TASK on r2SCAN+rVV10 geometries predicts that a Pca2_1 ZrO₂(001) ferroelectric capacitor with RuAl(110) top and bottom electrodes in short circuit (8 cation layers, mismatch taken up by straining the CsCl-type RuAl, abrupt interfaces, no domain walls, P = 0 taken at cubic fluorite) (remark: the same calculation in r2SCAN+rVV10 missed its lab check; includes any change in the interface's bonding) has a change in the electron barrier on polarization switching (pointing away from the electrode minus toward it) of -0.20 eV.

r2SCAN on r2SCAN+rVV10 geometries predicts that a surface Ru atom (bonded to H and 9 Ru, and to 2 C of the adsorbate; 0.1 Å above the adsorbate-free surface's top heavy atom) beside intact adsorbed acetylacetone (enol) on adsorbate-free Ru (0001) facet (adsorption density 0.99 nm⁻²) has a Bader charge of Ru (ground state) of 0.01 e and a Bader charge of Ru (with the core hole, counting its charge) of -0.25 e.

DFT (r2SCAN) gives O on an interstitial site at the Shockley partial with a 90° angle between Burgers vector and dislocation line in Ge (Fd-3m) (Burgers vector 1/6⟨112⟩, line along ⟨110⟩, glide plane (111), core structure: glide set, with the double-period reconstruction, one defect per 16.1 Å of line) a distance from O to its nearest atom (in the bulk, charge 0) of 1.77 Å, a Löwdin charge of O (in the bulk, charge 0) of -0.75 e and a relaxation volume (in the bulk, charge 0) of 13.6 Å³.

r2SCAN+rVV10 predicts that Sn_6 on graphene (most stable three-dimensional or standing geometry) has a shortest Sn-Sn distance within the cluster of 2.88 Å, a shortest distance to a surface C atom of 3.54 Å, a net Bader charge on the cluster of 0.05 e, a net Hirshfeld spin moment on the cluster of 0.0 μB and an adhesion energy against the free cluster frozen in this shape (positive if bound) of 0.57 eV.

rev-vdW-DF2 gives CCN adsorbed on the Al/Sc-terminated Al₃Sc(111) surface a shortest bond from adsorbate C to surface Al of 2.08 Å, a shortest bond from adsorbate C to surface Sc of 2.28 Å, a shortest bond from adsorbate N to surface Al of 1.99 Å, a shortest bond from adsorbate N to surface Sc of 2.23 Å, a C-C bond length within the adsorbate of 1.31 Å and a C-N bond length within the adsorbate of 1.26 Å.

scalar-relativistic r2SCAN gives an isolated pair of neutral Sc and Lu atoms (lowest electronic state found, spin-unrestricted) a net number of unpaired spins (0.7 Å apart) of 2, a net number of unpaired spins (0.8 Å apart) of 2, a net number of unpaired spins (0.9 Å apart) of 0.00, a net number of unpaired spins (1 Å apart) of 0.00, a net number of unpaired spins (1.1 Å apart) of 4 and a net number of unpaired spins (1.2 Å apart) of 4.

HSE06 on r2SCAN geometries gives the I2 stacking fault on (0001) in InN (P6₃mc) (normal strain of −3% across the plane (negative = compressive), σ⊥ held at the resulting value and its work included) (remark: not checked against measurements) a fault energy of 140 mJ/m².

r2SCAN+rVV10 predicts that the reaction BH3(g) + H* → BH2* + H2(g) (exchange with a surface group; the two bonds swap partners) at a surface Si atom at a step's edge on hydrogen-covered silicon (001)-2×1 surface containing nonrebonded SB steps (4.73 nm² supercell) (remark: not checked against measurements; a higher saddle may lie on the way; the saddle covers only a later part of the step) has an activation barrier (from the adsorbed state) of 0.88 eV, a transition-state energy (relative to the separated reactants) of 0.04 eV and a reverse barrier (from the adsorbed products) of 0.15 eV.